Calculated properties

With EAM (force field), we obtain for TaMo in Pm-3m a V/N of 16.7 Å³/atom.

Calculations on CsBrCl2 in #194 (+3% (0001) biaxial strain) with HSE06 yield a lattice parameter along the a axis of 5.880 Å, a c-axis lattice parameter of 14.25 Å, a theoretical density of 2.207 g cm⁻³, an average nearest-neighbor distance of 2.689 Å, a shortest center-to-vertex distance in the Br coordination polyhedron of 2.388 Å and a longest Br–neighbour distance in the first coordination sphere of 2.388 Å.

Calculations on Y2Hf2Co3 in #166 with PBEsol yield a heat of formation of -0.31 eV atom⁻¹.

With SOGGA, we obtain for Fe2Pd3Pt2Ni in #38 ([010] axis strained uniaxially by -3%) a magnetic moment of 0.96 μB/atom.

With TM, we obtain for FeIrNiGa in #216 a computed band-gap energy of 0.00 eV.

Calculations on V5IrSi2 in P-4m2 with PBEsol yield a bulk elastic modulus of 235 GPa.

Calculations on MgHg2Zn3Te6 in #25 (external pressure of 2 GPa) with r2SCAN yield a computed minimum vertical band gap of 1.063 eV.

With rev-vdW-DF2, we obtain for InSbSeTe2 in #166 (R-3m ordered phase, 0% dissimilar pairs) (remark: doubtful) a density of states within about 0.4 eV of the Fermi energy of 0.363 states/eV per atom.